Compound, Space group, Functional, V/N [Å3/atom]
titanium niobium oxide Ti2NbO6, "P42/mnm, #136", DFT-r2SCAN, 10.9